Computed values

With HSE06 on r²SCAN geometries, we obtain for MgZnO2 (Pmc21) with Cl replacing 3.12% of the O atoms, i.e. 1.3×10²¹ Cl atoms per cm³ (ordered alloy, periodic array of neutral dopants, site beside 2 Mg and 2 Zn, at the undoped r2SCAN lattice, site symmetry m, no spin-orbit coupling) (remark: this method missed its lab check; another form is close in energy, and other methods may prefer it) a m_opt,a of the pristine host under rigid-band electron doping to the same carrier concentration of 0.480 m_0, a conductivity effective mass along b for the undoped host with rigid bands filled to the same electron concentration of 0.496 m_0 and an optical effective mass for E ∥ c (pure host, rigid bands, equal electron count) of 0.488 m_0.